Simulation summary

- LaNaOTe (space group P4/nmm): r²SCAN+D3(BJ)-ATM V/N 23.7 Å^3/atom
- ScAg3As2O8 (space group C2/m), at 2 GPa: DFT-PBEsol V/N 12.9 Å^3/atom
- Sr2PtAuZn2Si4 (space group C222): DFT-HSE06 V/N 18.8 Å^3/atom
- TaNb2W2Mo (space group Amm2): PET-OMAD-S (machine-learned potential) V/N 16.5 Å^3/atom